Calculations on Zn4Si3GeO12 in P-1, #2 with Hartree-Fock (remark: doubtful: it includes the strain energy of another functional's geometry) yield an energy of mixing from ZnGeO3 and ZnSiO3 in the Pnma structure of 4.950 meV/atom.